First-principles data

r2SCAN run on intermetallic FeNi3Rh [P1] finished: average Bader charge of Fe = 0.53 e, average Bader charge of Ni = -0.03 e, average Bader charge of Rh = -0.42 e
r2SCAN run on KNb3O6(TeO3)2 [Pbcm] finished: average Bader charge of K = 0.90 e, average Bader charge of Nb = 2.89 e, average Bader charge of Te = 2.43 e, average Bader charge of O = -1.20 e
r2SCAN+rVV10 run on La4AuPTe2 [P2/m] finished: average Bader charge of La = 1.57 e, average Bader charge of Au = -1.71 e, average Bader charge of P = -1.87 e, average Bader charge of Te = -1.35 e
r2SCAN run on intermetallic Ni2IrSn4 [C2/m] finished: average Bader charge of Ni = -0.33 e, average Bader charge of Ir = -1.14 e, average Bader charge of Sn = 0.45 e
r2SCAN run on intermetallic Sc6Rh5Zn [Immm] finished: average Bader charge of Sc = 1.56 e, average Bader charge of Rh = -1.70 e, average Bader charge of Zn = -0.85 e
r2SCAN run on SrNi3Ge2 [C2/m] finished: average Bader charge of Sr = 1.35 e, average Bader charge of Ni = -0.19 e, average Bader charge of Ge = -0.39 e
r2SCAN run on scandium neptunium sulfide (Sc3NpS6) [P21/m] finished: average Bader charge of Sc = 1.88 e, average Bader charge of Np = 1.88 e, average Bader charge of S = -1.25 e
r2SCAN+rVV10 run on La6Ge2AsS3 [C2/m] finished: average Bader charge of La = 1.62 e, average Bader charge of Ge = -1.83 e, average Bader charge of As = -1.72 e, average Bader charge of S = -1.45 e
r2SCAN run on SbO2F [C2/c] finished: average Bader charge of Sb = 3.19 e, average Bader charge of O = -1.22 e, average Bader charge of F = -0.76 e
r2SCAN run on barium gold silicide (Ba2Au5Si2) [P4/mmm] finished: average Bader charge of Ba = 1.42 e, average Bader charge of Au = -0.93 e, average Bader charge of Si = 0.91 e
r2SCAN run on Zr2PdPtAl2 [P-6m2] finished: average Bader charge of Zr = 1.34 e, average Bader charge of Pd = -2.10 e, average Bader charge of Pt = -2.91 e, average Bader charge of Al = 1.16 e
r2SCAN run on Sr2Pt3GeSi4 [P-4m2] finished: average Bader charge of Sr = 1.39 e, average Bader charge of Pt = -1.62 e, average Bader charge of Ge = -0.25 e, average Bader charge of Si = 0.59 e
r2SCAN run on intermetallic Sr2PdAl7 [P-4m2] finished: average Bader charge of Sr = 1.33 e, average Bader charge of Pd = -1.79 e, average Bader charge of Al = -0.12 e
r2SCAN run on In2SnSiP4 [Fmm2] finished: average Bader charge of In = 0.96 e, average Bader charge of Sn = 0.76 e, average Bader charge of Si = 2.04 e, average Bader charge of P = -1.18 e
r2SCAN run on intermetallic Zr4TiZn3 [P4/mmm] finished: average Bader charge of Zr = 0.80 e, average Bader charge of Ti = 0.17 e, average Bader charge of Zn = -1.12 e
r2SCAN run on magnesium zirconium rhodium germanide (Mg2ZrRh4Ge) [P4/mmm] finished: average Bader charge of Mg = 1.59 e, average Bader charge of Zr = 1.65 e, average Bader charge of Rh = -1.25 e, average Bader charge of Ge = 0.17 e